Simulation summary

Task: estimate the r²SCAN result for a silver atom occupying a silicon lattice site in beta-Si₃N₄ (space group P6₃/m) (remark: this charge state isn't settled).
Answer: r_min(Ag–N), charge state q = 0 1.98 Å, off-center displacement of Ag (charge state 0) 0.14 Å, r_min(Ag–N), charge state q = -1 2.03 Å and off-center displacement of Ag (charge state -1) 0.16 Å